DFT results

Q: What does r2SCAN+rVV10//rev-vdW-DF2 give for the reaction Ru(acac)3* → Ru(acac)2* + acac* on Ru(0001) precovered with 5.7 NH per nm² (1.59 nm² cell, acac: acetylacetonate) (remark: the same calculation in rev-vdW-DF2 missed its lab check on clean surfaces' barriers; the barrier may be far too high, as the path may not begin at the reactant's lowest pose; any barrier to entering the layer is left out; DFT didn't follow the whole path)?
A: The saddle-point energy with respect to the gaseous reactant is -1.81 eV.